Calculated properties

| Formula | System | Method | Remark | Result |
|---|---|---|---|---|
| gaseous GaMe(NHMe) | name: methyl(methylamido)gallium | G0W0@ωB97X-D3(BJ)//ωB97X-D3(BJ) | not checked against measurements | electron binding energy of occupied level 7, numbered downward from the highest with degenerate levels taken together 14.0 eV; electron binding energy of occupied level 8, numbered downward from the highest with degenerate levels taken together 14.5 eV; electron binding energy of occupied level 9, numbered downward from the highest with degenerate levels taken together 14.7 eV; electron binding energy of occupied level 10, numbered downward from the highest with degenerate levels taken together 16.1 eV; electron binding energy of occupied level 11, numbered downward from the highest with degenerate levels taken together 21.4 eV; electron binding energy of occupied level 12, numbered downward from the highest with degenerate levels taken together 22.0 eV |
| Si(111) with a full OH monolayer on the surface Si atoms, after 7.8 nm⁻² of the OH have been replaced by Cl | 1.15 nm² cell | r²SCAN+rVV10 | from a provisional projection | ICOHP_avg,before of retained Si–Si back bonds for surface Si that ends up bonded to 1 added Cl -5.62 eV; mean ICOHP of the intact Si–Si back bonds after modification, for surface Si bonded to 1 added Cl -5.52 eV |
| amorphous Si3N4 with 4.3 NH2 and 4.3 NH per nm² | etch step (*N)3Si(NH2) + HF(g) + NH3(g) → (*N)2SiF(NH2) + *NH + NH3(g) (HF breaking the Si-N back bond, with NH3 as the proton's relay), at the Si that starts bonded to N at 1.72, N at 1.75, N at 1.77 and N at 1.77 Å, whose 1.77 Å bond breaks, 1.16 nm² cell | transition-state theory on rev-vdW-DF2//r²SCAN+rVV10 | r2SCAN+rVV10 missed its lab check on barriers; a higher saddle may lie on the way; its edge-sharing tetrahedra may be unusually reactive; one patch of a glass that a learned potential made; one site of one small amorphous model; the barrier may be largely the molecule's release from another site; the surface is metastable, as it has a lower form | log₁₀ of the surface reaction rate constant k (s⁻¹) from the adsorbed state at 25 °C -23.0; log₁₀ of the surface reaction rate constant k (s⁻¹) from the adsorbed state at 250 °C -7.6; log₁₀ of the surface reaction rate constant k (s⁻¹) from the adsorbed state at 600 °C 0.6 |
| aqueous cleavage of the Si-O bond of SiF-O at a corner of the cube Si8O12, whose other corners bear H (a cluster model of SiO2) by water (helped by H3PO4) | 3 further explicit waters, etchant at 1 mol/L, associative path | LC-ωPBE-D3(BJ)/SMD//B3LYP-D4 | this method missed its lab check | ΔG(separated reactants → reactant complex) at 25 °C 19.2 kJ mol⁻¹; Gibbs free energy of the first transition state (Si-O bond formation and H transfer) relative to the separated reactants at 25 °C 67.9 kJ mol⁻¹; ΔG(separated reactants → intermediate adduct) at 25 °C 63.2 kJ mol⁻¹; Gibbs free energy of TS2 (Si–O bond cleavage with 2 H transfers) relative to the separated reactants at 25 °C 67.4 kJ mol⁻¹; relative Gibbs energy of the post-reaction complex (25 °C, separated reactants as zero) 21.5 kJ mol⁻¹ |
| H_i in a-In-W-Zn-O (In:W:Zn = 3:1:2) | mean over sites, Fermi level at the conduction band minimum, against ½H2 | HISS | a learned potential made the glass; not checked against measurements; single trapped electrons weren't searched, and may be lower in hybrids | E_form, charge state +1 -0.12 eV; E_form, charge state -1 -0.60 eV; defect formation energy for q = -1, with only the hydride counted at q = -1 -0.07 eV |
| InGaZnO4 in a low-density amorphous state at 5.24 g/cm³ | interstitial H (charge 0; as H on metal; nearest metals In at 2.3 Å, Ga at 3.1 Å, In at 3.1 Å, Zn at 3.2 Å and In at 3.2 Å) | DFT-HSE06 | not checked against measurements; a learned potential made the glass | negative-U indicator E(q) − [E(q+1) + E(q−1)]/2, positive if this form is never stable, counting only the hydride at -1 2.18 eV |
| the reaction Ta(Cp)* → Ta(cyclo[CCHCHCHCH])* + H* on Si-terminated TaSi2(10-12) precovered with 11.8 Si per nm² | 1.53 nm² cell | rev-vdW-DF2 | - | C-H bond length in the transition state (breaking bond) 2.02 Å; absolute value of the transition-state imaginary frequency, frozen slab 632 cm^-1; net charge on the adsorbate at the saddle point (Bader partitioning) 0.15 e; E_ZPE(TS) − E_ZPE(IS) -0.20 eV |
| alpha-Ga2O3 | point defect La_Ga | DFT-HSE06 | this charge state isn't settled | shortest La–O bond length, q = +3 2.21 Å; La off-site displacement, q = +3 0.63 Å |